Simulation summary

Q: What does HSE06 (with r²SCAN's spin-orbit coupling added) give for Ba₇Hf₄O₁₇ [C2/c] (gap: HSE06, wavelength: 589, thickness: 500)?
A: The calculated band gap with spin-orbit coupling is 4.78 eV and the calculated excess of the least direct gap over the band gap with spin-orbit coupling is 0.34 eV.

Q: What does HSE06 hybrid DFT give for Sn₁₂RhGe₂SbO₃₂ [Fmmm]?
A: The calculated band gap with spin-orbit coupling is 1.75 eV, the density is 6.90 g/cm³ and the energy above competing phases is 31 meV/atom.

Task: estimate the HSE06+D3 result for lithium hexafluorobismuthate (LiBiF₆) [P1̄].
Answer: calculated band gap with spin-orbit coupling 4.12 eV, density 5.35 g/cm³ and energy above competing phases 46 meV/atom

Task: estimate the HSE06 hybrid DFT result for MgCa₃Ba₄Na₂B₆N₁₂ [C2/m].
Answer: calculated band gap with spin-orbit coupling 3.49 eV